First-principles data

WC gives Sc3B2Al3N8 [Pm] an effective mass of electrons of 0.45 m₀.
rev-vdW-DF2 gives a two-dimensional structure of SnSb2Te4 [R-3m] (1 layer thick) an effective mass of electrons of 0.10 m₀.
AM05 predicts that ZnTl2ICl3 [P21] has an effective mass of electrons of 0.88 m₀.
r2SCAN+D3(BJ) predicts that a sheet of InGaS2 [P-3m1] (3 layers) has an effective mass of electrons of 0.21 m₀.
PBEsol gives the aluminum indium gallium arsenide AlIn2Ga5As8 [I-4m2] (remark: doubtful: the gap is so narrow that the bands may be inverted) an effective mass of electrons of 0.02 m₀.
rev-vdW-DF2 predicts that Ge2SSe [P21/m] has an effective mass of electrons of 0.26 m₀.
PBEsol predicts that Al3InAs2Sb2 [Pm] has an effective mass of electrons of 0.11 m₀.
r2SCAN predicts that a two-dimensional structure of 1T-HfS2 (1 layer thick) has an effective mass of electrons of 0.45 m₀.